Computed values

| Compound | Space group | Case | Functional | Remark | Substitution energy E<sub>sub</sub> [eV] |
|---|---|---|---|---|---|
| Ca<sub>2</sub>BiSbO<sub>6</sub> | R3, rhombohedral | substitutional Pb on the Bi site, 1 of 4 replaced | r2SCAN+rVV10 | doubtful: it includes the strain energy of another functional's geometry | 0.87 |
| In2S3 | I41/amd | Ge substituting for In (site 1 of 3), 1 in 16 | vdW-DF2 | doubtful: it includes the strain energy of another functional's geometry | 1.30 |
| Pd<sub>3</sub>Te<sub>4</sub> | I4<sub>1</sub>/amd, tetragonal | substitutional Pt on the Pd site (4-fold site), 1 of 12 replaced | DFT-r2SCAN | - | 0.11 |
| ordered PbSe<sub>0.375</sub>Te<sub>0.625</sub> | P2/m, monoclinic | substitutional Sb on the Te site (site 1 of 3), 1 of 10 replaced | PET-OMAD-S (machine-learned potential) | - | 0.98 |